| crystal | case | functional | remark | result |
|---|---|---|---|---|
| Q³ α-cristobalite SiO$_{2}$(101) surface (4.9 SiOH nm⁻²) | band of the bend of OH bonded to Ru (mixed with the torsion of OH bonded to Si; one mode per cell) at the reacting site after the step O-Ru(C5H5)(CO)2* + H2O → O-Ru(OH)(CO)2* + CpH (earlier: RuCpEt(CO)2 binds at O-H and loses Et as C2H6), A$_{cell}$ = 1.6 nm² | rev-vdW-DF2 | such values missed their lab check in r2SCAN+rVV10; the product may have lower forms | harm. freq. 818 cm-1 |
| a-Si$_{3}$N$_{4}$ surface (4.3 NH$_{2}$ nm⁻², 4.3 NH nm⁻²) | band of the antisymmetric deformation of CH3 bonded to N (12 modes per cell) at the reacting site after the step N-H* + Hf(NMe2)4 → N-Hf(NMe2)3* + HNMe2, A$_{cell}$ = 1.2 nm² | GGA-PBEsol | such values missed their lab check in r2SCAN+rVV10; one small patch, and a learned potential made the glass; the product may have lower forms | harmonic vibrational frequency (intensity-weighted average) 1408 cm-1 |